BaCrN2 in Cmce, #64
functional: r2SCAN
density of states at the Fermi level: 0.19 per eV per atom